DFT results

Crystal; Space group; System; Theory; Result
Li2GeSe3; Imm2; -1% biaxial strain in the (001) plane; PET-MAD-S 1.6+D3(BJ) (machine-learned potential); "strain energy 0.682 meV/atom; direction-averaged in-plane stress σip (positive for tension) -0.463 GPa"
Sb4Se4TeS; P2/m; -1.5% equibiaxial strain in (001), other strain components zero; rVV10; "strain energy 4.426 meV/atom; direction-averaged in-plane stress σip (positive for tension) -1.704 GPa"
IrRhPt10; I4/mmm; (001) plane strained biaxially by -1.5%; PET-OMAD-S (machine-learned potential); "strain energy 5.773 meV/atom; direction-averaged in-plane stress σip (positive for tension) -4.470 GPa"
In5SnSb3Te; P1; [010] axis strained by -3.6%, remaining dimensions unchanged; r2SCAN; "strain energy 10.39 meV/atom; uniaxial stress σ (positive in tension) -2.695 GPa"
Zr3SeS5; R3; (0001) plane strained biaxially by -0.5%; r2SCAN+D3(BJ); "strain energy 0.585 meV/atom; direction-averaged in-plane stress σip (positive for tension) -0.815 GPa"
HfZr2TiO8; P-42m; +1% equibiaxial strain in (100), other strain components zero; PBEsol; "strain energy 3.521 meV/atom; direction-averaged in-plane stress σip (positive for tension) 5.136 GPa"
CdGeAsSb; Cc; (100) plane strained biaxially by +1%; PBE0-1/3; "strain energy 2.184 meV/atom; direction-averaged in-plane stress σip (positive for tension) 1.234 GPa"
Cs2HfBr5I; I4mm; uniaxial strain ∥ [110]: -1%; PBEsol; "strain energy 0.133 meV/atom; uniaxial stress σ (positive in tension) -0.116 GPa"
CdBe4S2Se3; Imm2; [010] axis strained by +3%, remaining dimensions unchanged; r2SCAN; "strain energy 6.990 meV/atom; uniaxial stress σ (positive in tension) 4.024 GPa"
In3AsS3; Cm; uniaxial strain ∥ [001]: +3%; AM05; "strain energy 3.566 meV/atom; uniaxial stress σ (positive in tension) 1.335 GPa"
In3Al2Sb2As3; R3m; +2% uniaxial strain along [1-100]; N12; "strain energy 2.109 meV/atom; uniaxial stress σ (positive in tension) 1.349 GPa"
ZnAl2O4 spinel; Fd-3m; (001) plane strained biaxially by -0.5%; PBEsol; "strain energy 0.474 meV/atom; direction-averaged in-plane stress σip (positive for tension) -1.417 GPa"